{"compound": "BaCa₂VF₈", "space_group": "P2/m, No. 10", "method": "r²SCAN+U", "site moments (V) [μB]": 2.33}
{"compound": "CrCoNi6", "space_group": "Amm2", "method": "r²SCAN", "site moments (Cr) [μB]": -2.57, "site moments (Co) [μB]": 1.86}
{"compound": "Sc4HfZr3", "space_group": "C2/m", "method": "r²SCAN", "site moments (Hf) [μB]": 0.10}
{"compound": "Y₂CoC₄", "space_group": "Ibam, No. 72", "method": "r²SCAN", "site moments (Co) [μB]": 0.74}
{"compound": "NpFe", "space_group": "Fd3̄m, No. 227", "method": "r²SCAN", "site moments (Np) [μB]": 2.93, "site moments (Fe) [μB]": -2.43}
{"compound": "AcRhRuO6", "space_group": "P312", "method": "r²SCAN", "site moments (Rh) [μB]": -0.32, "site moments (Ru) [μB]": 1.39}
{"compound": "K₂Na₂NpO₄", "space_group": "C2/m, No. 12", "method": "r²SCAN+U", "site moments (Np) [μB]": 2.60}
{"compound": "Prussian blue analogue K₂NiFe(CN)₆", "method": "r²SCAN", "site moments (Ni) [μB]": 1.68, "site moments (N) [μB]": 0.03}
{"compound": "K₃OsO₄(OH)₂", "space_group": "P2₁/m, No. 11", "method": "r²SCAN", "site moments (Os) [μB]": 0.36}
{"compound": "ZrMnP", "space_group": "Pnma, No. 62", "method": "r²SCAN", "site moments (Zr) [μB]": -0.22, "site moments (Mn) [μB]": 2.49, "site moments (P) [μB]": -0.03}
{"compound": "cubic CoSe2", "space_group": "Pa-3", "method": "r²SCAN", "site moments (Co) [μB]": 1.11, "site moments (Se) [μB]": -0.04}
{"compound": "C₁₂H₂₂CoO₆", "space_group": "P1̄, No. 2", "method": "r²SCAN+rVV10", "site moments (Co) [μB]": 2.57}
{"compound": "Fe2CrGe", "space_group": "F-43m", "method": "r²SCAN", "site moments (Cr) [μB]": -2.70, "site moments (Ge) [μB]": 0.06}
{"compound": "Ag3ThI8", "space_group": "R-3m", "method": "r²SCAN+rVV10", "site moments (Ag) [μB]": 0.08}
{"compound": "NbVFe2", "space_group": "P4/mmm", "method": "r²SCAN", "site moments (Nb) [μB]": -0.25, "site moments (V) [μB]": -1.33, "site moments (Fe) [μB]": 2.27}
{"compound": "Ba₂EuIrO₆", "space_group": "C2/m, No. 12", "method": "r²SCAN", "site moments (Eu) [μB]": 6.05, "site moments (Ir) [μB]": -0.92}
{"compound": "CsTl₂CrCl₆", "space_group": "P2₁/c, No. 14", "method": "r²SCAN+U+rVV10", "site moments (Cr) [μB]": 2.74}
{"compound": "Fe₂Pt", "space_group": "C2/m, No. 12", "method": "r²SCAN", "site moments (Pt) [μB]": 0.45}
{"compound": "Y₂V₂Fe₁₅", "space_group": "R3̄m, No. 166", "method": "r²SCAN", "site moments (Y) [μB]": -0.36, "site moments (V) [μB]": -1.85}
{"compound": "Rb₂KVI₆", "space_group": "R3̄, No. 148", "method": "r²SCAN+U+rVV10", "site moments (V) [μB]": 2.00}
{"compound": "Mn₂NbSi", "space_group": "Fm3̄m, No. 225", "method": "r²SCAN", "site moments (Mn) [μB]": 3.16, "site moments (Nb) [μB]": -0.81, "site moments (Si) [μB]": -0.05}
{"compound": "NaTlV₂Cl₈", "space_group": "R3̄, No. 148", "method": "r²SCAN+U+rVV10", "site moments (V) [μB]": 1.65}
{"compound": "Na₃Ce₂NpSe₆", "space_group": "C2/m, No. 12", "method": "r²SCAN+rVV10", "site moments (Ce) [μB]": 1.03, "site moments (Np) [μB]": 3.70}
{"compound": "VRhPt₂", "space_group": "Ama2, No. 40", "method": "r²SCAN", "site moments (V) [μB]": 0.90, "site moments (Rh) [μB]": -0.50}